Computed values

Q: What does DFT (PBE) give for orthorhombic HfMoSi (No. 62)?
A: The density of states within about 0.4 eV of the Fermi level is 0.434 states/eV per atom.

Task: estimate the vdW-DF-cx result for the (100) tetragonal Y2Pd2Pb surface (No. 127) (3.9 Å thick film).
Answer: surface energy 1.55 J/m2

Q: What does DFT (PBE) give for the (001) surface of γ-SnF2 (P41212) (6.1 Å film) (remark: doubtful: it includes the strain energy of another functional's geometry)?
A: The surface energy is 0.42 J/m2.

Task: estimate the rev-vdW-DF2 result for monoclinic Mo4S3Te2Se3 (No. 6).
Answer: mean distance from Te to its 3 nearest neighbours 2.718 Å and mean distance from Se to its 3 nearest neighbours 2.543 Å

Task: estimate the DFT (PBE) result for rhombohedral MgZnO2 (No. 166).
Answer: calculated band gap 2.06 eV
Experimentally, Mg0.5Zn0.5O (alloy) has a band gap of 4.5 eV (film).

Task: estimate the DFT-LDA result for Ga_Si (site 2 of 2) in alpha-trisilicon tetranitride (1 in every 12 substituted) (remark: doubtful: it includes the strain energy of another functional's geometry).
Answer: substitution energy 3.74 eV

Task: estimate the r2SCAN meta-GGA result for neutral Vac_O (site 2 of 6) in monoclinic Cd2SeSO8 (No. 6) (vs. pure elements, 24 atoms/cell) (remark: doubtful: it includes the strain energy of another functional's geometry).
Answer: formation energy 1.31 eV

Task: estimate the PBE+D3(BJ) result for a sheet of In2GaTe4 (P3m1) (1 layer).
Answer: density of states within about 0.2 eV of the Fermi level 0.512 states/eV per atom

Task: estimate the r2SCAN meta-GGA result for Ga_Al (next to 7 Al and 5 Ni) in monoclinic Ni3Al5 (No. 12) (1 in every 20 substituted).
Answer: substitution energy 0.31 eV

Task: estimate the SCAN result for orthorhombic Sr2PdAu3Ge4 (No. 21) (remark: doubtful: it includes the strain energy of another functional's geometry).
Answer: energy of mixing from SrPd2Ge2 and SrAu2Ge2 in the I4/mmm structure -4.350 meV/atom

Q: What does PBE+D3(BJ) give for Mo_W in hexagonal NbWS2Se2 (No. 187) (1 in every 4 substituted) (remark: doubtful)?
A: The density of states within about 0.4 eV of the Fermi level is 0.396 states/eV per atom.

Q: What does optB88-vdW give for the (11-20) rhombohedral ZrSiC2 surface (No. 160) (4.9 Å thick film) (remark: doubtful: it includes the strain energy of another functional's geometry)?
A: The surface energy is 1.87 J/m2.

Task: estimate the revPBE result for a (0001)-oriented surface of rhombohedral trinickel disulphide (Ni3S2) (No. 155) (9.3 Å thick film).
Answer: surface energy 1.16 J/m2

Q: What does SCAN give for Zn2SnSiO6 (R3) (remark: doubtful: it includes the strain energy of another functional's geometry)?
A: The energy of mixing from ZnSnO3 and ZnSiO3 in the R-3 structure is 36.31 meV/atom.

Q: What does PBE+D3(BJ) give for orthorhombic Sb2SeSI2 (No. 31) (remark: doubtful)?
A: The mean electron effective mass is 0.38 m_e.

Task: estimate the DFT (PBEsol) result for PdCoO2 delafossite (remark: doubtful: it includes the strain energy of another functional's geometry).
Answer: formation energy -0.94 eV/atom

Q: What does DFT (PBEsol) give for the (11-20) rhombohedral ScAlCTe surface (No. 160) (11.4 Å thick film)?
A: The electron affinity is 3.85 eV.

Q: What does rev-vdW-DF2 give for a two-dimensional crystal of trigonal vanadium(IV) selenide (VSe2) (No. 164) (number of layers: 2) (remark: not the ground state)?
A: The density of states within about 0.2 eV of the Fermi level is 0.737 states/eV per atom, the spin polarisation near the Fermi level is -4.80 % and the largest spin moment on one atom is 0.254 μB.

Q: What does rev-vdW-DF2 give for a sheet of orthorhombic Sb2Se3 (Pnma) (2 layers)?
A: The calculated band gap is 0.71 eV.
In experiments on bulk Sb2Se3 (orthorhombic, Pnma), the band gap is 1.2 eV.

Q: What does DFT (PBE) give for Ge_Sb in hexagonal KMgSb (No. 186) (1 in every 8 substituted) (remark: doubtful: the moment doesn't fit the electron count, so bands are partly filled on this k-mesh)?
A: The calculated widest gap near the Fermi level is 0.397 eV and the calculated gap between filled and empty levels is 0.000 eV.

Task: estimate the rev-vdW-DF2 result for monoclinic Nb3Se5S (No. 8).
Answer: calculated band gap 0.00 eV

Task: estimate the r2SCAN meta-GGA result for a neutral La vacancy (site 3 of 3) in La3LuO6 (Cm) (30-atom cell).
Answer: net spin moment of the cell 3 μB and largest spin moment on one atom 0.411 μB

Task: estimate the DFT-LDA result for a two-dimensional crystal of rhombohedral MoSTe (No. 160) (number of layers: 2).
Answer: cleavage energy 0.42 J/m2

Q: What does DFT (PBEsol) give for the (0001) surface of alpha-quartz SiO2 (P3221) (5.5 Å film)?
A: The ionization energy is 8.25 eV.
Measurements on SiO2 (amorphous) find an ionisation energy of 9.4 eV.

Q: What does DFT (PBEsol) give for monoclinic Mg2CdZn3O6 (No. 8)?
A: The transverse speed of sound in a polycrystal is 2.686 km/s and the elastic Debye temperature is 389.1 K.

Q: What does DFT (PBE) give for neutral O_i in rhombohedral YBiGa2O6 (No. 146) (30-atom host supercell)?
A: The largest shift of a host atom is 0.574 Å.

Q: What does LAK give for neutral Al_Ni (14-fold site) in tetragonal IrCo2Ni3Al6 (No. 139) (24-atom host supercell) (remark: doubtful)?
A: The net spin moment of the cell is 5.661 μB and the largest spin moment on one atom is 1.268 μB.

Task: estimate the PET-MAD-S 1.6 (machine-learned potential) result for monoclinic NbMo5 (No. 10).
Answer: volume 16.1 Å³/atom

Task: estimate the HSE06 hybrid DFT result for a two-dimensional crystal of Ge4H (outermost H replaced by F).
Answer: calculated band gap 0.66 eV

Q: What does DFT (PBE) give for the (100) tetragonal MgHg4Te5 surface (No. 119) (6.9 Å thick film)?
A: The calculated band gap is 1.15 eV.

Task: estimate the r2SCAN+D3(BJ) result for Hf2TiSe6 (P-3m1).
Answer: density of states within about 0.4 eV of the Fermi level 0.137 states/eV per atom

Task: estimate the HSE06 hybrid DFT result for rhombohedral ferric fluoride (remark: not the ground state).
Answer: calculated widest gap near the Fermi level 3.898 eV, calculated gap between filled and empty levels 3.898 eV and largest spin moment on one atom 4.405 μB
In experiments on it, the ordered moment is 4.45 μB (rhombohedral, for Fe, neutron diffraction).